Simulation summary

Compound  Symmetry  System  Method  Remark  Result
dissociative attachment (e + SeBr → Se + Br⁻, gas phase)  -  -  ωB97M-V//ωB97X-D3(BJ)  not checked against measurements  0 K thermochemical threshold energy -1.00 eV
HfZrO$_{4}$ (hafnium zirconate)  P2$_{1}$  B substitutional on O, ordered alloy, lattice site 2a, coordination shell Zr ×2, Hf ×1, O ×1 at avg. 2.21 Å  DD-RSH-CAM  -  nearest-neighbour distance d$_{NN}$ of B (neighbour: O), charge -1 1.55 Å; Δr(B) from the lattice site, q = -1 1.06 Å; nearest-neighbour distance d$_{NN}$ of B (neighbour: Zr), charge -3 2.11 Å; Δr(B) from the lattice site, q = -3 0.39 Å
amorphous indium-zinc oxide (5:1 In:Zn)  -  O atom (bonded to 3 In and 1 Zn; 3.51 Å from the defect) at interstitial H (charge -1; as a hydroxyl; nearest metals In at 2.7 Å, In at 2.8 Å, In at 2.8 Å, In at 2.8 Å and In at 2.9 Å)  r2SCAN meta-GGA  such values missed their lab check; a learned potential made the glass; metals trap two of the electrons, and in HSE06 such forms are almost never as stable as charge +1; includes a lasting rearrangement of the glass  ¹⁷O NMR quadrupolar coupling parameter C_Q 2.08 MHz; EFG asymmetry parameter η 0.82
Pt5CdP  P4/mmm  r2SCAN structure  r2SCAN with spin–orbit coupling + Boltzmann transport with a constant mean free path  the same calculation in r2SCAN missed its lab check  apparent Hall density at T = 295 K based on the magnitude of the average R$_{H}$ 1.29 ×10²² cm⁻³; Hall mobility per nm of mean free path at 295 K 2.79 cm²/(V s)
an O vacancy near the interface of monoclinic HfO2(001) on amorphous SiO2  -  1.5 Å into the monoclinic HfO2 from interface 1, total charge +2, reaction: H in the O vacancy + H on a nearby anion → the vacancy + H2  r2SCAN + transition-state theory with a kT/h prefactor  one path at one site in one model; not checked against measurements  log10(k$_{forward}$ [s⁻¹]), ZPE included, at 125 °C -5.5; log10(k$_{forward}$ [s⁻¹]), ZPE included, at 400 °C 2.2; base-10 logarithm of the reverse rate constant (s⁻¹) including zero-point energy at 125 °C 10.5; base-10 logarithm of the reverse rate constant (s⁻¹) including zero-point energy at 400 °C 11.7
Ta(110) with a terrace Cl coverage of 0.8 nm⁻²  -  etch step *TaCl3 + *Cl → TaCl4(g) (the Ta is an adatom, and takes Cl from the terrace), surface unit cell of 1.23 nm²  r2SCAN+rVV10  not checked against measurements; the open-shell product is less sure  net reaction energy after product desorption 5.85 eV
HfO2  Pca21  C on O's site, charge +3, spin 1/2, on the O site with 4 Hf at a mean 2.18 Å, about C1 symmetry, nucleus: Hf with 6 O at 2.02 to 2.32 Å and 1 C at 2.25 Å, 2.25 Å from the atom with the most spin  HSE06 hybrid DFT  the electron may be partly the host's own  net unpaired spin inside the atomic Voronoi polyhedron 0.074 electrons; s-orbital spin population in the atom's PAW sphere 0.002 electrons; p-orbital spin population in the atom's PAW sphere 0.006 electrons; d-projected spin magnetization within the atom's PAW sphere 0.064 electrons
amorphous indium-gallium oxide (1:5 In:Ga)  -  Ga atom (neighbours O at 1.83, 1.83 and 1.85 Å; nearest metal Ga at 2.84 Å; 1.91 Å from the defect) with the most spin in its sphere at an O vacancy (charge +1; the missing O was bonded to 4 Ga; nearest metals Ga at 1.9 Å, Ga at 2.2 Å, Ga at 2.3 Å, Ga at 2.4 Å and Ga at 3.5 Å)  r2SCAN meta-GGA  a learned potential made the glass; it may ionize in a larger cell; this form is never the stable one in HSE06  s-orbital spin population in the atom's PAW sphere 0.096 electrons; p-orbital spin population in the atom's PAW sphere 0.089 electrons; local d spin magnetization in the PAW sphere 0.010 electrons
Σ19 (532)[-111] symmetric tilt grain boundary in CsCl-type RhAl  -  -  r2SCAN meta-GGA  -  shortest Al–Al interatomic distance 2.63 Å; shortest aluminum-rhodium distance 2.41 Å; shortest Rh–Rh interatomic distance 2.69 Å
isolated neutral He–Ir atom pair  -  lowest-energy state found, with respect to the isolated atoms  scalar-relativistic MP2  not checked against measurements  interatomic potential at 0.35 Å 692.6 eV; interatomic potential at 0.4 Å 487.7 eV; interatomic potential at 0.45 Å 349.4 eV; interatomic potential at 0.5 Å 254.0 eV
splitting of chemisorbed SiCl$_{2}$I$_{2}$ into adsorbed SiClI$_{2}$ and a chlorine adatom on Si-terminated Mo$_{3}$Si(110)  -  -  RPBE//rev-vdW-DF2  the barrier may be too low, as DFT didn't follow the whole path  intrinsic activation energy of the surface step, from the adsorbed reactant 0.42 eV; apparent activation barrier, referenced to the gas-phase reactant -0.18 eV
CpH on Rh(211)  -  -  r2SCAN+rVV10//rev-vdW-DF2  the same calculation in rev-vdW-DF2 missed its lab check on binding energies; the slab's lower magnetic state isn't used  harmonic Gibbs free energy of adsorption at 10 Pa and 200 °C -1.76 eV; harmonic Gibbs free energy of adsorption at 10 Pa and 300 °C -1.49 eV; harmonic Gibbs free energy of adsorption at 10 Pa and 400 °C -1.21 eV
wurtzite GaN  P63mc  interstitial B, charge +3  HSE06 hybrid DFT  from a small supercell, whose images affect the defect strongly  B–N distance to the 3 nearest N neighbors 1.50 Å; B–N bond-stretching force constant (3 nearest N neighbours) 13.1 eV/Å²; B–Ga distance to the 3 nearest Ga neighbors 2.25 Å; B–Ga bond-stretching force constant (3 nearest Ga neighbours) 7.6 eV/Å²
baddeleyite (zirconium(IV) oxide)  -  Zr self-interstitial, charge +3, spin 1/2, about C1 symmetry, nucleus: Zr with 7 O at 2.03 to 2.38 Å and 1 Zr at 2.57 Å, part of the defect and with the most spin  HSE06 hybrid DFT  hardly checked against measurements for such a metal; much of the isotropic part may be the PAW potential's error; the isotropic part is numerically unsure by about 3 MHz; the orbital term is left out, and may be large; the isotropic part lacks core polarization  ⁹¹Zr Fermi contact term A$_{iso}$ 37.7 MHz
2H-WS2  P63/mmc  Cd on W's site  DD-RSH-CAM  -  maximum stable charge state 0.00 e; lowest thermodynamically stable charge state -2 e
3C-carborundum  -  Co substitutional on C, μ$_{i}$ = μ$_{i}$(pure element) for every species  rev-vdW-DF2 with HSE06 band edges  not checked against measurements  ΔH$_{f}$ (E$_{F}$ = E$_{VBM}$ + E$_{g}$/2) 3.61 eV; energetically most favorable charge state, Fermi level halfway between VBM and CBM 1 e
the gas-phase reaction Sn(acac)2 → Sn(acac) + acac  -  acac: acetylacetonato  PBE0-D3(BJ)  -  shortest Sn-O distance to the leaving ligand in the reactant 2.145 Å; longest tin-oxygen distance to the departing ligand in the reactant 2.272 Å; total WMBO to the leaving ligand 0.82; q$_{Bader}$(LG), reactant (LG = leaving group) -0.73 e; vertical bond dissociation energy, electronic energy only 414 kJ mol⁻¹
Lu6MoSb2  P-62m  r2SCAN structure  r2SCAN + Boltzmann transport with a constant relaxation time  this method missed its lab check on Hall coefficients for a constant mean free path; without dispersion, so weakly bound layers or chains may lie too far apart; a component's sign depends on the scattering that is assumed; so anisotropic that a polycrystal's value can lie far from the mean  ordinary Hall coefficient R$_{0}$ at 295 K in a weak field parallel to a (negative for electron-like carriers) -131 ×10⁻¹⁰ m³/C; weak-field ordinary Hall constant at 295 K for a c-axis field (positive if hole-like) -18.3 ×10⁻¹⁰ m³/C; ordinary R$_{H}$ at 295 K (low-field limit, directional average, negative if electron-like) -93.2 ×10⁻¹⁰ m³/C
In_6 on monolayer h-BN  -  most stable structure located, not reacted with the substrate  GGA-PBEsol  the same calculation in r2SCAN+rVV10 missed its lab check  cluster binding energy per atom vs. separated adatoms on the surface (positive = bound) 1.54 eV; energy required to detach a single atom from the cluster onto the bare surface as an isolated adatom 2.52 eV; cohesive energy per atom of the adsorbed cluster, including its bonding to the surface, vs. free atoms (positive = bound) 1.76 eV; E_4 + E_2 − E$_{N}$ (adsorbed clusters, N the total number of atoms) 2.96 eV; E_3 + E_3 − E$_{N}$ (adsorbed clusters, N the total number of atoms) 3.54 eV
the gas-phase dissociative electron attachment e⁻ + CuCl(OH) → Cu(OH) + Cl⁻  -  -  B2GP-PLYP-D3(BJ)//ωB97X-D3(BJ)  not checked against measurements; the double hybrid and the other functionals disagree  0 K thermochemical threshold energy -1.16 eV
one hafnium atom incorporated on the niobium sublattice of NbSi$_{2}$ at 1.2 Å below the silicon-terminated (10$\bar{1}$2) face  -  -  rev-vdW-DF2  this method missed its lab check on pure metals  Hf_Nb defect formation energy with chemical potentials from solid Hf and solid Nb -0.08 eV; E$_{seg}$ (vs. equivalent site 4.1 Å deep, negative when this site is preferred) -0.31 eV
Co-site Cl at the commensurate B20 CoSi(001)/TiN(111) heterointerface, Ti-terminated on the TiN side  -  solute replacing Co, d = 0.3 Å from the interface plane, solute density 1/1.15 nm⁻², coincidence cell 6:15, twist 0°, ε(TiN) = 1.5%, -2.4%  r2SCAN meta-GGA  not checked against measurements; an idealized interface, with no sites tried inside the TiN; the host has moments that may be an artifact; the interface was relaxed in a higher electronic state; the solute relaxes over 1 Å off that site  solute binding energy relative to a substitutional site in bulk CoSi, negative if bound -3.77 eV
isolated neutral B–Al atom pair  -  lowest electronic state identified  scalar-relativistic r2SCAN  -  HOMO level at 0.07 Å separation -9.90 eV; HOMO level at 0.1 Å separation -9.54 eV; HOMO level at 0.125 Å separation -9.39 eV; HOMO level at 0.15 Å separation -9.30 eV; HOMO level at 0.2 Å separation -9.11 eV; HOMO level at 0.25 Å separation -6.43 eV
low-density a-InGaZnO$_{4}$ (ρ = 5.24 g/cm³)  -  In atom (bonded to 5 O; 2.36 Å from the defect) at an O vacancy (charge +2; the missing O was bonded to 1 In and 2 Zn; nearest metals Zn at 2.2 Å, In at 2.4 Å, Zn at 3.0 Å, Ga at 3.1 Å and Ga at 3.2 Å)  r2SCAN meta-GGA  such values missed their lab check, which had only other elements; a learned potential made the glass  ¹¹⁵In NMR quadrupolar coupling parameter C_Q -311 MHz; EFG asymmetry parameter η 0.18
reaction Mo((CH3)3CN)(N(CH3)2)* → Mo((CH3)3CN)* + N(CH3)2* on Mo(111)  -  -  r2SCAN+rVV10//rev-vdW-DF2  the same calculation in rev-vdW-DF2 missed its lab check  intrinsic activation energy of the surface step, from the adsorbed reactant 0.85 eV
a-Si$_{3}$N$_{4}$ with an areal density of 4.3 per nm² for NH$_{2}$ and 4.3 per nm² for NH  -  bis(cyclopentadienyl)dimethylhafnium adsorbed on a full inhibitor layer of butanal (bound by butanal → C4H8O*; 0.9 per nm²), 1.16 nm² surface unit cell  transition-state theory on ωB97M-V//r2SCAN+rVV10  not checked against measurements; one patch of a glass that a learned potential made; the slab has a lower form; with estimated vibrations  k$_{B}$ T² d ln k$_{des}$/dT for molecular desorption at 250 °C 0.89 eV; log10[k$_{des}$,mol (s⁻¹)] at 150 °C 7.1; log10[k$_{des}$,mol (s⁻¹)] at 250 °C 9.2; log10[k$_{des}$,mol (s⁻¹)] at 350 °C 10.6
In-Ga-Zn oxide (amorphous, 1:1:4 metal atomic ratio)  -  O atom (bonded to 1 In, 1 Ga and 1 Zn; to 1 In, 1 Ga and 2 Zn without the defect; 2.32 Å from the defect) at an O vacancy (charge +2; the missing O was bonded to 2 Ga and 1 Zn; nearest metals Zn at 2.6 Å, Ga at 3.0 Å, Zn at 3.1 Å, Ga at 3.1 Å and In at 3.1 Å)  HSE06 on r2SCAN geometries  such values missed their lab check; a learned potential made the glass; includes a lasting rearrangement of the glass  ¹⁷O NMR quadrupolar coupling parameter C_Q 4.69 MHz
metal-insulator-metal stack (amorphous Al$_{2}$O$_{3}$, TiN(001) electrodes, O excess of 5.2 atoms/nm²)  -  Al atom (bonded to 4 O at 1.72 to 1.92 Å; 2.7 Å from the defect's centre; 5.3 Å into the amorphous Al2O3 from the electrode's outer plane) at an O vacancy (3.8 Å into the amorphous Al2O3 from the electrode's outer plane) in a stack  r2SCAN meta-GGA  one small model of the interface; the stack has a lower, rebuilt form  Bader atomic charge Q$_{B}$(Al) in the electronic ground state 2.56 e; number of screening electrons drawn onto the core-hole atom in states within roughly 1 eV of the Fermi energy 0.04
Ge(100)-(2×1)-H phase with all dimers doubly occupied as H–Ge–Ge–H  -  band of the bend of GeH bonded to three Ge (16 modes per cell), 1.3 nm² supercell  r2SCAN+rVV10  -  intensity-weighted average harmonic wavenumber 554 cm-1; harmonic wavenumber after deuteration (H → D) 395 cm-1
amorphous Al$_{2}$O$_{3}$ with a surface OH density of 7.2 nm⁻²  -  surface Al atom (bonded to 4 O, and to O of the adsorbate; 1.8 Å below the adsorbate-free surface's top heavy atom) beside reacted CF3COOH (split into C2F3O2 (on Al) and H (on O)), θ = 0.90 nm⁻²  r2SCAN ΔSCF on r2SCAN+rVV10 geometries  its lab check passed, but had no case like this; one small patch, and a learned potential made the glass; the surface is metastable, as it has a lower form; other products may be lower  Al 2p3/2 binding energy shift relative to the substrate peak 0.50 eV; initial-state Al 2p3/2 chemical shift referenced to the substrate signal 0.30 eV; relaxation contribution to the Al 2p3/2 chemical shift with respect to the substrate peak 0.20 eV
SnCl$_{4}$ on the 2×1 reconstructed Si(100) surface terminated by one Cl per dimer atom  -  intact molecule, surface coverage 0.85 nm^-2  HSE06-D3//r2SCAN+rVV10  not checked against measurements  E$_{ads}$ (negative for stable adsorption) -0.42 eV
AlN (aluminium nitride)  P6$_{3}$mc  ordered alloy with Ge substituting for 1 of 8 Al atoms, wurtzite, charge-neutral Al$_{7}$GeN$_{8}$ supercell, space group P3m1, (10$\bar{1}$0)[$\bar{1}$2$\bar{1}$0] shear, other stress components relaxed  r2SCAN meta-GGA  run without spin, though a magnetic state lies lower at the highest stress  energy increase ΔE relative to the unsheared crystal at 17.5% shear strain 88.7 meV/atom; energy increase ΔE relative to the unsheared crystal at 21% shear strain 126.6 meV/atom; energy increase ΔE relative to the unsheared crystal at 24.5% shear strain 167.7 meV/atom; energy increase ΔE relative to the unsheared crystal at 28% shear strain 209.5 meV/atom